{"compound": "trigonal Li2Nb2SeTe3", "space_group": "P3m1, #156", "system": "at 4 gigapascals", "method": "LDA", "cell volume per atom [Å^3/atom]": 19.4}